Calculated properties

With B2GP-PLYP-D3(BJ)//ωB97X-D3(BJ), we obtain for the gas-phase dissociative electron attachment e⁻ + W(PH3) → W⁻ + PH3 (remark: not checked against measurements; includes a large, rough spin-orbit shift; a ground state's spin is unsure; the neutral has a lower form) a thermochemical reaction threshold ΔE(0 K) of 0.05 eV.
With PBE0-D3(BJ)//ωB97X-D3(BJ), we obtain for the gas-phase dissociative ionization e⁻ + Si(NMe2)(OMe)3 → Si(OMe)3⁺ + NMe2 + 2 e⁻ (remark: not checked against measurements) a thermochemical reaction threshold ΔE(0 K) of 10.32 eV.